First-principles data

## hexagonal silicon carbide (#186), Ti_Si at the Si core of the Frank partial bounding an intrinsic stacking fault, 4H, 1/4[0001] Burgers vector, ⟨11-20⟩ line, (0001) fault, lowest core configuration found, one defect per 12.3 Å of dislocation line
r²SCAN results
nearest-neighbour distance of Ti in the bulk, charge state 0: 2 Å
Löwdin charge of Ti in the bulk, charge state 0: 1.18 e
V_rel in bulk (charge state 0): 5.3 Å³